Within r2SCAN, a sheet of PbZrS2F2 in P4mm (1 layer) (remark: doubtful) is found to have an ionization energy of 7.06 eV.
C substituting for N (next to 2 Hf and 4 Zr) in HfZrN2 in C2/m (12.5% C) was studied in r2SCAN, where its lattice constant a equals 10.68 Å, its lattice constant b equals 3.228 Å, its lattice constant c equals 5.614 Å, its mean distance from the doped site to its 6 nearest neighbours equals 2.261 Å and its change in volume per atom equals 1.073 %.
Within LDA, tetragonal SiGe in I-4m2, #119 is found to have a calculated widest gap near the Fermi level of 0.362 eV and a calculated gap between filled and empty levels of 0.362 eV. Experimentally, Si0.5Ge0.5 (alloy, amorphous) has an optical gap of 1.43 eV (film, hydrogenated a-Si,Ge:H, about 50 at.% Ge, magnetron sputtered, Tauc plot).
Within PET-OMat-S+D3(BJ) (machine-learned potential), monoclinic AlGaY₂N₄(010) surface in Cm, #8 (8.7 Å film) is found to have a surface energy of 1.00 J/m2.
Within r2SCAN, RuIrO4 in Cmmm is found to have a density of states within about 0.2 eV of the Fermi level of 0.432 states/eV per atom.
Within r2SCAN, orthorhombic TiZr₂HfN₄ in Cmmm, #65 (remark: doubtful: it includes the strain energy of another functional's geometry) is found to have an energy of formation of -1.95 eV/atom.
orthorhombic NiPdGe₂ in Pmn2₁, #31 was studied in PBE, where its lattice constant a equals 3.554 Å, its lattice constant b equals 5.629 Å, its lattice constant c equals 6.098 Å, its density equals 8.450 g/cm³, its mean distance to the nearest neighbour equals 2.440 Å and its shortest distance between two atoms equals 2.430 Å.
tetragonal Al₂CoRu(110) surface in P4/mmm, #123 (10.3 Å film) was studied in LDA (VWN) (remark: doubtful: it includes the strain energy of another functional's geometry), where its surface energy equals 2.61 J/m2.
Within LDA, a sheet of orthorhombic PbSe in Cmcm, #63 (1 layer) is found to have an electron affinity of 3.64 eV. Measurements on PbSe (Fm-3m) find an electron affinity of 4.2 eV.
The point defect Mg_Sc in rhombohedral InAlGaScO₆ in R3, #146 (1 in 4) was studied in LDA, where its substitution energy equals 4.62 eV.
monoclinic TaAlO₄(100) surface in C2/m, #12 (11.6 Å film) was studied in LDA, where its ionization energy equals 7.84 eV.
Within PET-OMAD-S (machine-learned potential), Al5PAs3Sb in Cm is found to have an energy of formation of -0.38 eV/atom.
orthorhombic Ti₄CS in F222, #22 was studied in SCAN, where its volume equals 15.2 Å³/atom.
The point defect Al_Si in monoclinic GeSi₂O₆ in C2, #5 (1 in 8) was studied in PBE, where its net spin moment of the cell equals 0.999 μB and its largest spin moment on one atom equals 0.166 μB.
Within LDA, Bi substituting for Sb in alpha-Cs3Sb2Cl9 in P321 (1 in 4) is found to have a substitution energy of -0.22 eV.
Within PBEsol, NiPtSi in P-62m is found to have an energy of formation of -0.62 eV/atom.
Within HSEsol, rhombohedral Al₂CS in R3m, #160 is found to have a calculated smallest direct gap of 2.679 eV.
Within PBEsol, a neutral Cu vacancy in CuAl3 in P-3m1 (36-atom cell, Cu-rich) is found to have a defect formation energy of 0.76 eV.
Within PBE, tetragonal Ni₂LuGe₂(100) surface in I4/mmm, #139 (4.0 Å film) is found to have a work function of 4.45 eV.
A sheet of monoclinic GeTe₃S in Cm, #8 (1 layer) was studied in LDA (remark: doubtful), where its work function equals 5.17 eV.
A neutral Sc interstitial in ScCu2InO4 in P-3m1 (32-atom cell, from the pure elements) was studied in SevenNet-l3i5 (machine-learned potential), where its defect formation energy equals -0.64 eV.
Within RPBE, rhombohedral GaAlIn₂O₆ in R3, #146 is found to have a calculated band gap of 2.36 eV.
LaCo2Ni2Zn in Ama2 was studied in PBEsol, where its volume equals 14.2 Å³/atom.
Within LDA, the (001) surface of monoclinic LaTaO4 in P21/c (11.4 Å film) is found to have an electron affinity of 2.07 eV.
orthorhombic Zr₂HfN₃ in Immm, #71 was studied in SevenNet-l3i5 (machine-learned potential), where its lowest optical phonon at the zone centre (negative if imaginary) equals 121.0 cm⁻¹.
Within rev-vdW-DF2, orthorhombic CoSBr in Pmmn, #59 is found to have a lattice constant a of 3.388 Å, a lattice constant b of 4.394 Å, a lattice constant c of 7.844 Å, a density of 4.860 g/cm³, a mean distance to the nearest neighbour of 2.287 Å and a mean spacing of the layers of 7.844 Å.
Within PBEsol, NbW2CN2 in C2 is found to have a density of states within about 0.2 eV of the Fermi level of 0.299 states/eV per atom.
Within PBE+D3(BJ), the point defect Br_S (site 2 of 2) in monoclinic Hf₂SSeTe₂ in Cm, #8 (1 in 4) is found to have a density of states within about 0.4 eV of the Fermi level of 0.240 states/eV per atom.
A sheet of Ga₄TeSeS₂ was studied in vdW-DF (remark: doubtful: it includes the strain energy of another functional's geometry), where its energy of mixing from Ga2SeS and Ga2TeS as such sheets equals -0.017 meV/atom.
Within PBEsol, monoclinic Ga₃PAsSb in Cm, #8 (remark: without LO-TO splitting) is found to have a top optical phonon of 349 cm-1.
orthorhombic Nb₂AlScO₈ in C222, #21 was studied in PBEsol, where its energy of mixing from AlNbO4 and ScNbO4 in the I-4m2 structure equals 13.90 meV/atom.
Within PBEsol, orthorhombic AlBN₂(010) surface in Pmc2₁, #26 (5.0 Å film) is found to have an electron affinity of 3.34 eV.